Computed values

amorphous InGaZnO4 (cooled at 3 K/ps), O atom (bonded to 1 Ga and 3 Zn; 3.51 Å from the defect) at an O vacancy (charge +2; the missing O was bonded to 1 In, 1 Ga and 1 Zn; nearest metals Zn at 2.2 Å, Ga at 2.5 Å, In at 2.7 Å, Ga at 3.2 Å and In at 3.4 Å) by r2SCAN (remark: not checked against measurements; a learned potential made the glass; without the cell's charged background, about 0.2 eV higher per unit of positive charge; with the core hole its sign may differ) => initial-state O 1s binding-energy shift (relative to its element's mean in the defect-free film) 0.25 eV, initial-state O 1s binding-energy shift (relative to the same atom without the defect) 0.23 eV